compound & space group & case & method & modulus of rigidity (Hill average) [GPa] & VRH Young's modulus [GPa] & polycrystalline Poisson's ratio ν (Hill average) & longitudinal wave velocity of the polycrystalline aggregate [km s⁻¹] & transverse sound velocity vt of the polycrystalline aggregate [km s⁻¹] & Debye temperature from elastic constants [K] \\
\hline
CdHgSe2 & P-4m2 & 3 + 3 superlattice & GGA-PBEsol & 14.70 & 40.30 & 0.370 & 3.236 & 1.468 & 161.0 \\